First-principles data

ErCo12B6 (R-3m, #166) | DFT (r2SCAN) | bulk resistivity times mean free path along the axis where the product is largest: 17.2 ×10⁻¹⁶ Ω m² | current spin polarisation P: 53 %
Sr2Co(OH)6 (P21/c) | r2SCAN+U | Vzz(Sr): -2.45 ×10²¹ V/m² | asymmetry parameter of the electric field gradient at Sr: 0.62 | size of the Sr NMR quadrupolar coupling CQ: 18.0 MHz | position of the highest-frequency peak in the strontium NQR spectrum: 2.91 MHz | Vzz(Co): 10.8 ×10²¹ V/m² | asymmetry parameter of the electric field gradient at Co: 0.13